DFT results

[r²SCAN+U] CuMg4O5 (C2/m): atomic volume = 9.4 Å3/atom
[r2SCAN meta-GGA] Ni7RhAs7Se8S (P1): E_form = -0.35 eV per atom
[HSE06 hybrid DFT] Bi2Te3O12 (P-3m1): computed electronic band gap = 4.08 eV
[r²SCAN+rVV10] BiAuS2 (P3121): E_form = -0.25 eV per atom
[r²SCAN+rVV10] Cs6Pb5InBr18 (P21), (100) surface plane: E_surf = 0.26 J/m2
[r2SCAN meta-GGA] AgPt2O6 (P42/mnm): E_form = -0.33 eV per atom
[r2SCAN meta-GGA] CaPr5C2Br9 (Cm): G = 11 GPa, Young's modulus (Y) = 29 GPa
[r2SCAN meta-GGA] Y2OS2 (Pnma): total magnetic moment per atom = 0.00 Bohr magnetons per atom